formula & symmetry & system & measured & theory & remark & surface energy γ [J m⁻²] \\
\hline
HfVSi$_{4}$ (010) & #38 & 3.6 Å thick & - & GGA-PBE & - & 1.90 \\
Cs$_{2}$PdPt$_{2}$Se$_{4}$ (110) & #69 & 11.4 Å thick & - & rev-vdW-DF2 & doubtful: it includes the strain energy of another functional's geometry & 0.84 \\
C40 WSi$_{2}$ (0001) & - & 11.0 Å thick & - & MS2 & doubtful: it includes the strain energy of another functional's geometry & 2.23 \\
In$_{2}$AlSb$_{2}$As (11-20) & #156 & 4.4 Å thick & - & GGA-PBEsol & - & 0.44 \\
cuprite-type Ag$_{2}$O (111) & - & 8.1 Å thick & - & PBE+D3(BJ) & doubtful: it includes the strain energy of another functional's geometry & 0.74 \\
ordered ZnSe$_{0.2}$Te$_{0.8}$ (11-20) & #160 & 4.2 Å thick & - & WC & doubtful: it includes the strain energy of another functional's geometry & 0.31 \\
fcc Fe & Fm-3m & (001) surface, 3.5 Å film & Fe (fcc, Fm-3m): mean surface energy = 2.2 J/m² & PW91 & not the ground state; doubtful: it includes the strain energy of another functional's geometry & 2.01 \\
YNi$_{2}$Si$_{2}$ (100) & #139 & 7.9 Å thick & - & PET-MAD-S 1.6 (machine-learned potential) & - & 1.91 \\
YSc5N6 & C2/m & (100) surface, 14.6 Å film & - & GGA-PBEsol & doubtful: it includes the strain energy of another functional's geometry & 2.91 \\
ZnO (110) & #216 & 9.7 Å thick & - & AM05 & doubtful: it includes the strain energy of another functional's geometry & 0.91 \\
ordered PtGe$_{0.5}$Si$_{0.5}$ (010) & #11 & 3.7 Å thick & - & PET-OMAD-S (machine-learned potential) & - & 1.16 \\
Au (110) & #225 & 13.0 Å thick & Au (fcc, Fm-3m): mean surface energy = 1.4 J/m² (solid surface tension) & PET-OMat-S (machine-learned potential) & - & 0.84 \\